Computed values

According to LAK ΔSCF on r2SCAN geometries, a Ga atom (with a share of the trapped electrons; neighbours O at 1.83, 1.92 and 1.92 Å; nearest metal Zn at 2.57 Å; 4.31 Å from the defect) at interstitial H (charge -1; as a hydroxyl; nearest metals Zn at 2.4 Å, Zn at 2.5 Å, In at 2.7 Å, Zn at 2.8 Å and Zn at 3.3 Å) in amorphous phase of In-Ga-Zn-O with 1:1:2 cation stoichiometry (remark: not checked against measurements; a learned potential made the glass; metals trap two of the electrons, and in HSE06 such forms are almost never as stable as charge +1; includes a lasting rearrangement of the glass; without the cell's charged background, about 0.2 eV higher per unit of positive charge) has a core-level Ga 2p binding-energy shift (relative to its element's mean in the defect-free film) of -0.54 eV.
At the LAK ΔSCF on r2SCAN geometries level, a Ga atom (with a share of the trapped electrons; neighbours O at 1.83, 1.89 and 1.91 Å; nearest metal In at 2.66 Å; 1.68 Å from the defect) at an O vacancy (charge 0; the missing O was bonded to 1 In, 1 Ga and 1 Zn; nearest metals In at 1.6 Å, Ga at 1.7 Å, Zn at 2.2 Å, Zn at 3.0 Å and Ga at 3.6 Å) in InGaZnO$_{4}$ (amorphous) (remark: not checked against measurements; a learned potential made the glass) shows a core-level Ga 2p binding-energy shift (relative to its element's mean in the defect-free film) of 0.02 eV.
At the HSE06 ΔSCF on r2SCAN geometries level, a Ga atom (neighbours O at 1.83, 1.84 and 1.84 Å; H at 1.57 Å; nearest metal Ga at 3.07 Å; 1.57 Å from the defect) at an O vacancy holding two H (charge +2; as one H on metal and a hydroxyl; the missing O was bonded to 2 Ga and 1 Zn; nearest metals Ga at 1.7 Å, Zn at 1.9 Å, Ga at 2.5 Å, Ga at 3.1 Å and In at 3.5 Å) in amorphous phase of In-Ga-Zn-O with 1:3:2 cation stoichiometry (remark: not checked against measurements; a learned potential made the glass; without the cell's charged background, about 0.2 eV higher per unit of positive charge) shows a core-level Ga 2p binding-energy shift (relative to its element's mean in the defect-free film) of -0.21 eV.
According to HSE06 ΔSCF on r2SCAN geometries, a Ga atom (neighbours O at 1.88, 1.90, 1.97 and 2.12 Å; H at 1.66 Å; nearest metal Zn at 2.74 Å; 1.66 Å from the defect) at interstitial H (charge -1; as H on metal; nearest metals Ga at 1.7 Å, Zn at 1.8 Å, Zn at 2.7 Å, Ga at 3.0 Å and Ga at 3.1 Å) in amorphous phase of In-Ga-Zn-O with 2:2:1 cation stoichiometry (remark: not checked against measurements; a learned potential made the glass; usually not the lowest form at this charge; without the cell's charged background, about 0.2 eV higher per unit of positive charge) has a core-level Ga 2p binding-energy shift (relative to its element's mean in the defect-free film) of -0.17 eV.
According to HSE06 ΔSCF on r2SCAN geometries, an oxygen-on-nitrogen substitution neighboring a hydrogen interstitial in gallium(III) nitride (charge 0, atom: Ga with 1 O at 1.92 Å and 3 N at 1.92 to 1.94 Å, 1.9 Å from the defect) (remark: such values missed their lab check, which had only other elements) has a core-level Ga 2p binding-energy shift (relative to the perfect crystal) of 0.34 eV.
According to HSE06 ΔSCF on r2SCAN geometries, a Ga atom (with a share of the trapped electrons; neighbours O at 1.88, 1.94, 1.95 and 1.99 Å; nearest metal Ga at 2.81 Å; 2.07 Å from the defect) at an O vacancy holding one H (charge -1; as H on metal; the missing O was bonded to 1 In and 3 Ga; nearest metals Ga at 1.5 Å, Ga at 2.1 Å, Ga at 2.1 Å, In at 2.3 Å and In at 3.5 Å) in amorphous In-Ga oxide (In:Ga = 1:5) (remark: not checked against measurements; a learned potential made the glass; metals trap two of the electrons, and in HSE06 such forms are almost never as stable as charge +1; without the cell's charged background, about 0.2 eV higher per unit of positive charge) has a core-level Ga 2p binding-energy shift (relative to its element's mean in the defect-free film) of -0.41 eV.
According to r2SCAN ΔSCF, a random atom in amorphous phase of In-Ga-Zn-O with 2:1:1 cation stoichiometry (without defects) (remark: not checked against measurements; a learned potential made the glass) has a core-level Ga 2p binding-energy shift (relative to its element's mean in the defect-free film, mean over 14 sites) of -0.05 eV, a core-level Ga 2p binding-energy shift (relative to its element's mean in the defect-free film, lowest of 14 sites) of -0.34 eV, a core-level Ga 2p binding-energy shift (relative to its element's mean in the defect-free film, highest of 14 sites) of 0.42 eV, a scatter (1σ) of the core-level Ga 2p binding-energy shift (over 14 sites) of 0.23 eV, a core-level Ga 2p binding-energy shift (relative to its element's mean in the defect-free film, mean over the 8 sites where it's bonded to 4 O) of -0.06 eV and a core-level Ga 2p binding-energy shift (relative to its element's mean in the defect-free film, mean over the 5 sites where it's bonded to 5 O) of -0.02 eV.
According to HSE06 ΔSCF on r2SCAN geometries, Sb on Ga's site in beta-Ga2O3 (C2/m) (charge +2, on the Ga site with 6 O at 1.94 to 2.07 Å, atom: Ga with 6 O at 1.90 to 2.18 Å, 3.1 Å from the defect) (remark: such values missed their lab check, which had only other elements) has a core-level Ga 2p binding-energy shift (relative to the same site in the perfect crystal) of 0.95 eV and a core-level Ga 2p binding-energy shift (relative to the mean over Ga's sites in the perfect crystal) of 0.90 eV.
According to LAK ΔSCF on r2SCAN geometries, a metal with a share of the trapped electrons at interstitial H (charge -1; with two electrons trapped on metals) in amorphous phase of In-Ga-Zn-O with 2:3:1 cation stoichiometry (remark: not checked against measurements; a learned potential made the glass; without the cell's charged background, about 0.2 eV higher per unit of positive charge; some sites may ionize in a larger cell; some sites include a lasting rearrangement of the glass; most sites are probably less stable than at charge +1) has a core-level Ga 2p binding-energy shift (relative to its element's mean in the defect-free film, mean over 7 sites where that is Ga) of -0.69 eV, a core-level Ga 2p binding-energy shift (relative to its element's mean in the defect-free film, lowest of 7 sites where that is Ga) of -0.90 eV and a core-level Ga 2p binding-energy shift (relative to its element's mean in the defect-free film, highest of 7 sites where that is Ga) of -0.30 eV.
At the LAK ΔSCF on r2SCAN geometries level, a Ga atom (neighbours O at 1.83, 1.83 and 1.85 Å; H at 1.69 Å; nearest metal Zn at 2.91 Å; 1.69 Å from the defect) at an O vacancy holding two H (charge +2; as one H on metal and a hydroxyl; the missing O was bonded to 1 Ga and 2 Zn; nearest metals Ga at 1.8 Å, Zn at 1.9 Å, Zn at 2.9 Å, Ga at 3.3 Å and Zn at 3.4 Å) in amorphous In-Ga-Zn oxide (In:Ga:Zn = 1:1:4) (remark: not checked against measurements; a learned potential made the glass; without the cell's charged background, about 0.2 eV higher per unit of positive charge) shows a core-level Ga 2p binding-energy shift (relative to its element's mean in the defect-free film) of 0.52 eV.
At the LAK ΔSCF on r2SCAN geometries level, a Ga atom (with a share of the trapped electrons; neighbours O at 1.90, 1.91 and 2.09 Å; nearest metal Ga at 2.54 Å; 1.79 Å from the defect) at an O vacancy holding one H (charge -1; as H on metal; the missing O was bonded to 2 Ga and 1 Zn; nearest metals Ga at 1.2 Å, Ga at 1.8 Å, Zn at 2.5 Å, Ga at 3.3 Å and Ga at 3.3 Å) in amorphous ternary oxide containing gallium and zinc in a mole ratio of 5 to 1 (remark: not checked against measurements; a learned potential made the glass; metals trap two of the electrons, and in HSE06 such forms are almost never as stable as charge +1; without the cell's charged background, about 0.2 eV higher per unit of positive charge) shows a core-level Ga 2p binding-energy shift (relative to its element's mean in the defect-free film) of -0.93 eV.
According to LAK ΔSCF on r2SCAN geometries, a Ga atom (neighbours O at 1.82, 1.84 and 1.85 Å; H at 1.70 Å; nearest metal Zn at 2.95 Å; 1.7 Å from the defect) at an O vacancy holding one H (charge +1; as H on metal; the missing O was bonded to 1 In, 1 Ga and 2 Zn; nearest metals Ga at 1.9 Å, Zn at 2.0 Å, Zn at 2.4 Å, In at 2.8 Å and Zn at 3.6 Å) in amorphous phase of In-Ga-Zn-O with 1:3:6 cation stoichiometry (remark: not checked against measurements; a learned potential made the glass; without the cell's charged background, about 0.2 eV higher per unit of positive charge) has a core-level Ga 2p binding-energy shift (relative to its element's mean in the defect-free film) of 0.41 eV.